Computed values

crystal	space group	functional	result
Mg₄P₂O	I4/mmm, #139	r²SCAN	electron effective mass for density of states calculations 0.57 m_e; N_c at room temperature 1.1e+19 cm⁻³; CB1–CB2 separation 1.40 eV; m_h 0.71 m_e; valence-band density-of-states effective mass 2.1 m_e; 300 K effective density of valence-band states N_V 7.5e+19 cm⁻³
Sr₄GeAs₄	P4̄3n, #218	r2SCAN+rVV10	electron effective mass for density of states calculations 1.7 m_e; N_c at room temperature 5.8e+19 cm⁻³; CB1–CB2 separation 0.00 eV; m_h 0.88 m_e; valence-band density-of-states effective mass 1.7 m_e; 300 K effective density of valence-band states N_V 5.5e+19 cm⁻³
C₁₆H₂₂N₄NiO₁₀S₂	P1̄, #2	r2SCAN+rVV10	electron effective mass for density of states calculations 19 m_e; N_c at room temperature 2.1e+21 cm⁻³; separation between the lowest conduction band and the next one of the same spin 0.57 eV; separation between E_c↑ and E_c↓ 0.00 eV; valence-band density-of-states effective mass 12 m_e; 300 K effective density of valence-band states N_V 1.1e+21 cm⁻³
SrRuF₆	P1̄, #2	r²SCAN	electron effective mass for density of states calculations 17 m_e; N_c at room temperature 1.7e+21 cm⁻³; separation between the lowest conduction band and the next one of the same spin 0.00 eV; m_h 49 m_e; valence-band density-of-states effective mass 25 m_e; 300 K effective density of valence-band states N_V 3.1e+21 cm⁻³